Formula  System  Method  Calculated lowest direct bandgap [eV]
soda niter (NaNO3)  -0.5% uniaxial strain along [11-20]  PBE  3.073